DFT results

r2SCAN on HSE06 geometries run on monoclinic zirconium oxide, Ir incorporated on the Zr sublattice (Ir_Zr), charge +1, spin 1, about C1 symmetry, nucleus: Zr with 7 O at 2.04 to 2.27 Å, 3.21 Å from the atom with the most spin (remark: not checked against measurements; the ground state is unsure) finished: quadrupole coupling eQVzz/h of ⁹¹Zr = 26.4 MHz